According to HSE06@PBE, silver sulfide (Pn3̄m, cubic) has a calculated VBM–CBM gap of 2.66 eV. As measured, Ag2S (P21/c) has a band gap of 1.0 eV (300 K). At the r2SCAN0 level, Y2InN3 (P-3m1) (on the lattice of Sc2InN3) shows a calculated VBM–CBM gap of 3.12 eV.